Calculations on a neutral Ta-on-Mo antisite (site 2 of 3) in TaNb2Mo3 in Pmma (24-atom cell, from the pure elements) with r²SCAN+SOC (remark: doubtful: it includes the strain energy of another functional's geometry) yield a formation energy of 0.06 eV.
With r2SCAN, we obtain for a neutral aluminum-site vacancy (site 1 of 3) in monoclinic zirconium trialuminide in C2/m (Al-rich limit, 32-atom supercell) a formation energy of 2.05 eV.
With r2SCAN, we obtain for a neutral magnesium-site vacancy (site 1 of 3) in rhombohedral Mg5Ta3N8 in R-3m (32-atom simulation cell, with respect to the elemental phases) a formation energy of 3.44 eV.
With PBEsol, we obtain for a neutral copper interstitial in tetragonal RuPt2CuAl2 in P-4m2 (24-atom simulation cell, with respect to the elemental phases) (remark: doubtful: a reported test of magnetic order or of stability may not show what is said of it) a formation energy of -1.24 eV.
Calculations on a neutral bismuth-on-strontium antisite defect in orthorhombic LiSrBi in Pnma (24-atom simulation cell, with respect to the elemental phases) with MACE-MPA-0+D3(BJ) (machine-learned potential) yield a formation energy of 2.24 eV.
With r²SCAN+D3(BJ), we obtain for a neutral gallium-on-antimony antisite defect in tetragonal Ga2SbBi in P-4m2 (32-atom simulation cell, with respect to the elemental phases) (remark: doubtful: it includes the strain energy of another functional's geometry) a formation energy of 0.75 eV.
With PBEsol, we obtain for a neutral Ta interstitial in TaNb4VC3 in P3m1 (36-atom cell, from the pure elements) (remark: doubtful: a label or description may not fit the structure that was computed) a formation energy of 7.32 eV.
Calculations on a neutral Ag vacancy in Sc2IrAg in Fm-3m (32-atom cell, from the pure elements) with r2SCAN yield a formation energy of 0.36 eV.
Calculations on a neutral aluminum-site vacancy (site 5 of 7) in rhombohedral Al7P5As2 in R3m (56-atom simulation cell, with respect to the elemental phases) with PBEsol yield a formation energy of 4.91 eV.
With PBEsol, we obtain for a neutral zirconium-site vacancy in cubic ZrPd3 in Pm-3m (Pd-rich limit, 32-atom supercell) a formation energy of -0.14 eV.
With N12, we obtain for a neutral Au vacancy (10-fold site) in Ti3Au4 in I4/mmm (35-atom cell, Au-rich) (remark: doubtful: it includes the strain energy of another functional's geometry) a formation energy of 1.91 eV.
Calculations on a neutral La vacancy in LaHfNO2 in I212121 (30-atom cell, from the pure elements) with optPBE-vdW (remark: doubtful: it includes the strain energy of another functional's geometry) yield a formation energy of 9.42 eV.